Simulation summary

Q: What does r2SCAN+rVV10 give for a rearranged model of F-containing a-Al2O3 with O replaced at an areal density of 5.4 nm⁻² by 2 F per O (1.11 nm² cell) (remark: a rebuilt layer, which a real surface needn't reach; from a provisional projection; one patch of a glass that a learned potential made)?
A: The mean ICOHP of the intact back bonds to F, O before the modification (lifted surface Al bonded to 1 F of the added atoms) is -5.14 eV and the mean ICOHP of the intact back bonds to F, O after the modification (lifted surface Al bonded to 1 F of the added atoms) is -4.97 eV.